Computed values

[r2SCAN meta-GGA] monoclinic Ir-Co-Ag compound Ir3Co4Ag (space group #8): enthalpy of formation = 0.16 eV/atom